| formula | system | theory | remark | result |
|---|---|---|---|---|
| Si(100)-(2×1) with every dimer capped by one OH and one H, the OH groups aligned on one side of the row | surface Si atom (bonded to H and 2 Si, and to C of the adsorbate; 1.4 Å below the adsorbate-free surface's top heavy atom) beside reacted CH2 (inserted into a surface Si-Si bond), coverage 0.85 per nm² | r2SCAN ΔSCF on r2SCAN+rVV10 geometries | the surface is metastable, as it has a lower form; other products may be lower | core-level Si 2p3/2 binding energy (from the vacuum level of the adsorbate-free surface, calibrated to one measured line) 104.10 eV; core-level Si 2p3/2 binding-energy shift (relative to the substrate's own line) 0.53 eV; initial-state part of the Si 2p3/2 shift (relative to the substrate's own line) 0.02 eV; final-state (screening) part of the Si 2p3/2 shift (relative to the substrate's own line) 0.51 eV |
| bare Si0.5Ge0.5(100), with buckled dimers (p(2×2)) | surface Si atom (bonded to Si and 2 Ge, and to Cl of the adsorbate; 0.7 Å below the adsorbate-free surface's top heavy atom) beside intact adsorbed MoO2Cl2, coverage 0.82 per nm² | PBEsol ΔSCF on r2SCAN+rVV10 geometries | its lab check passed, but had no case like this; one random arrangement of the alloy; at best metastable, as a reacted form is lower | core-level Si 2p3/2 binding energy (from the vacuum level of the adsorbate-free surface, calibrated to one measured line) 104.89 eV; core-level Si 2p3/2 binding-energy shift (relative to the substrate's own line) 0.60 eV |
| bare β-Si3N4(0001) | Si atom (in C2H7Si; bonded to H and 2 C, and to N of the surface) of reacted SiHMe3 (split into C2H7Si (on N and Si) and CH3 (on Si)), coverage 0.67 per nm² | r2SCAN ΔSCF on r2SCAN+rVV10 geometries | its lab check passed, but had no case like this; the surface is metastable, as it has a lower form; other products may be lower | core-level Si 2p3/2 binding energy (from the vacuum level of the adsorbate-free surface, calibrated to one measured line) 107.28 eV; core-level Si 2p3/2 binding-energy shift (relative to the substrate's own line) 0.47 eV; initial-state part of the Si 2p3/2 shift (relative to the substrate's own line) 0.42 eV; final-state (screening) part of the Si 2p3/2 shift (relative to the substrate's own line) 0.05 eV |